Simulation summary

Crystal  Space group  System  Functional  Remark  Electron effective mass [m_e]  measured
CdHg3Mg4S2Se6  Cm  +2% uniaxial strain along [010], other dimensions held  r²SCAN  -  0.10  -
K2In2S3Te  C2  -  HSE  -  0.32  -
CuZnHgBS$_4$  I$\bar{4}$, #82  -  r²SCAN  -  0.20  -
tetragonal WO3  P4/ncc  -1.5% uniaxial strain along [001]  r²SCAN  doubtful: the cell's symmetry or starting geometry may have kept it from a lower structure  0.27  unstrained WO3 (P21/c): electron mass 0.9 m_e (298 K, approximate value)
CI$_3$F  Pnma, #62  -  HSE06+D3(BJ)  doubtful  1.85  -
LiNaTa2O6  Amm2  -  GGA-PBEsol  -  0.46  -
BaBiBS$_4$  C2/m, #12  -  r²SCAN  -  0.59  -
C$_{10}$H$_6$Cl$_2$N$_2$S$_2$  P$\bar{1}$, #2  at 1 GPa  SCAN+rVV10  -  0.85  -
C$_2$Cl$_4$N$_3$P  Cmcm, #63  -  r²SCAN+D3(BJ)  doubtful  4.38  -
Se2O  C2  -  r²SCAN+D3(BJ)  -  0.50  -
BiTlF$_6$  Fm$\bar{3}$m, #225  -  HLE17  -  0.51  -
MgPb3S4  C2/m  -1% biaxial strain in the (001) plane  rSCAN  -  0.26  -
SrHOBr  P63mc  -  r²SCAN  -  0.36  -
C$_{20}$H$_{10}$F$_8$O$_4$  P$\bar{1}$, #2  -  TASK  -  4.48  -
Al6Sn5  R-3c  -  r²SCAN+D3(BJ)  doubtful  0.08  -
KInS2  Pna21  -  GGA-PBEsol  -  0.31  -
icosahedral boron arsenide (B$_6$As)  -  +0.75% shear, axes [0001] and [11$\bar{2}$0]  LDA  doubtful  0.34  -
Li$_2$BaNb$_2$O$_7$  I4/mmm, #139  -  LDA  -  0.38  -
ordered In$_{1.5}$Al$_{0.5}$O$_3$  Cmc2$_1$, #36  lattice parameters set to Lu$_3$AlO$_6$ values  GGA-PBEsol  doubtful: the gap is so narrow that the bands may be inverted  0.15  -
moganite (silica)  -  under uniaxial strain of +3% in the [100] direction  MGGAC  -  0.51  SiO2 (amorphous): electron mass 0.5 m_e (film, tunnelling effective mass, thermally grown thin oxide, Fowler-Nordheim tunnelling)
Sr2NH  Fd-3m  -  HSE  -  0.70  -
PbMnWO$_6$  P312, #149  -  BEEF-vdW  -  1.87  -
Al$_3$Ga$_3$S$_6$TeSe$_2$  Cm, #8  (001) in-plane biaxial strain of +2%  r²SCAN+rVV10  -  0.29  -
CdSc2SnO6  R3  on the lattice of MgSc2SnO6  MS-B86bl  -  0.42  -
C14H14N4O4  P-1  at 2 GPa  rVV10  doubtful  2.57  -
HfMo2Se8  P-3m1  -  rVV10  doubtful: the gap is so narrow that the bands may be inverted  0.58  -
barium metaphosphate  C2/c, #15  -  N12  -  0.59  -
W3Se3S2Te  Cm  -  LDA  -  0.56  -
Zn$_3$Se$_2$Te  I$\bar{4}$m2, #119  -  MN15-L  -  0.14  -
ordered Cd$_{0.5}$Zn$_{0.5}$Te  Pna2$_1$, #33  -  BLYP+D3(BJ)  -  0.07  -
C$_5$H$_9$NO$_6$S  P$\bar{1}$, #2  under uniaxial strain of +3% in the [001] direction, other dimensions fixed  rVV10  doubtful  4.46  -
KBeP  P6$_3$/mmc, #194  -  optPBE-vdW  -  0.44  -